Crystal; Symmetry; System; Theory; Remark; Result
Ge-III; -; (001)-plane biaxial strain: +1.5%; HSE; -; strain normal to the (001) plane -0.861 %
Ba2Y2O5; C2/m; -; GGA-PBEsol; -; lowest optical phonon at the zone centre (negative if imaginary) 86.57 cm⁻¹
Fe6Co3Si2Ge; C2/m; -; r²SCAN; -; magnetic moment 1.68 μB per atom
TaNiP; #187; -; r²SCAN; doubtful; "Drude plasma energy (mean over directions) 1.871 eV; Drude plasma energy (in the basal plane) 1.842 eV"
Na2LiVS2Se2; #3; -; r²SCAN; -; volume 36.1 Å³ per atom
ZnTlAlSeTe3; #1; -; r²SCAN; -; volume 31.4 Å³ per atom
Mg2ZrO4; Imma; -; r2SCAN+D3(BJ); -; formation energy -3.26 eV per atom
Re2Al; #139; -; MS0; -; resistivity times mean free path, ρλ (along c) 13.39 10⁻¹⁶ Ω m²
Pt2AuZn3; #123; -; GGA-PBEsol; without LO-TO splitting; highest zone-center phonon 213 cm⁻¹
CdI2-type HfSe2; -; strained +3.6% in shear between [1-100] and [11-20]; PET-MAD-S 1.6+D3(BJ) (machine-learned potential); -; "energy relative to the unstrained cell 4.820 meV/atom; shear stress 1.697 GPa"
ordered Ti0.5Zr0.5Ni; #38; -; GGA-PBEsol; -; formation energy -0.41 eV per atom
Ca2AuCu; #225; -; SevenNet-l3i5 (machine-learned potential); without LO-TO splitting; highest zone-center phonon 188 cm⁻¹
Mg3Zn2Se2Te3; Imm2; -; r²SCAN; -; formation energy -0.95 eV per atom
Ti2VNi; #123; -; HSE; -; "density of states within about 0.2 eV of the Fermi level 0.785 states/eV per atom; mean Fermi velocity 4.208 10⁵ m/s; elastic constant C11 144.6 GPa; elastic constant C12 235.8 GPa; elastic constant C13 122.2 GPa; elastic constant C33 232.5 GPa"
pyrite-type GeN2; -; (001)-plane biaxial strain: +1.5%; r²SCAN; -; volume 8.7 Å³ per atom
OsPt4; #87; -; HSE; -; calculated band gap 0.00 eV
L12 TiIr3; -; (111)-plane biaxial strain: -2%; optB88-vdW; -; "density of states within about 0.2 eV of the Fermi level 0.654 states/eV per atom; mean Fermi velocity 5.039 10⁵ m/s"
NaPbIrH6; #156; -; LDA; -; "lowest optical phonon at the zone centre (negative if imaginary) 63.47 cm⁻¹; mean electronic relative permittivity 7.164; long-wavelength refractive index (mean over directions) 2.676; birefringence (extraordinary less ordinary index) -0.221"
CrNi2; Immm; on the lattice of MoNi2; HSE; -; "density of states within about 0.2 eV of the Fermi level 0.577 states/eV per atom; mean Fermi velocity 4.584 10⁵ m/s"
ordered Mg0.5Cd0.25Zn0.25Te; #25; -; HSE; -; "density 4.649 g/cm³; mean distance to the nearest neighbour 2.738 Å; lattice constant a 4.522 Å; lattice constant b 9.072 Å; lattice constant c 6.414 Å; mean distance from Cd to its 4 nearest neighbours 2.836 Å"
BaTiP2; #166; -; LDA; -; volume 21.3 Å³ per atom
SrFe2PAs; I4mm; -; TM; -; density of states within about 0.2 eV of the Fermi level 0.564 states/eV per atom
Cs2PdS2; #71; -; GGA-PBEsol; -; "hole mass (harmonic mean over directions) 1.081 m_e; shear modulus (Hill average) 15.44 GPa; Young's modulus (Hill average) 40.32 GPa; Poisson's ratio (Hill average) 0.306; longitudinal speed of sound in a polycrystal 3.266 km/s"
LaTi2InC; P4/mmm; -; PET-OMat-S (machine-learned potential); -; "elastic constant C44 31.11 GPa; Poisson's ratio (Hill average) 0.273; longitudinal speed of sound in a polycrystal 5.207 km/s; transverse speed of sound in a polycrystal 2.910 km/s; elastic Debye temperature 355.9 K"
Ni2P; #225; -; LDA (VWN); -; "density of states within about 0.2 eV of the Fermi level 0.802 states/eV per atom; mean Fermi velocity 4.580 10⁵ m/s"
LiAl2BiO6; #146; -; r2SCAN+D3(BJ); -; highest zone-centre vibration of the computed cell 721.5 cm⁻¹
Pb2MgSSe2; #44; -; r²SCAN; without LO-TO splitting; highest zone-center phonon 217 cm⁻¹
ordered RbAuSe0.5S0.5; #38; -; HSE; -; calculated band gap 2.80 eV
MgCd2S3; P3m1; -; r²SCAN; -; "lattice constant a 4.119 Å; lattice constant c 20.01 Å; density 3.901 g/cm³; mean distance to the nearest neighbour 2.501 Å; shortest distance from S to its first shell of neighbours 2.450 Å; longest distance from S to its first shell of neighbours 2.552 Å"
BeAg2GeO4; #82; -; HSE; -; electron effective mass 0.34 electron masses
SrCaBi4O8; Cm; -; HSE06+D3(BJ); -; bulk modulus 36 GPa
Ti2MoVN4; #156; -; PBEsol+DMFT; -; "largest lasting moment of a d shell in the paramagnet 0.513 μB; largest instantaneous moment of a d shell 1.857 μB; mass enhancement of the quasiparticles 1.321"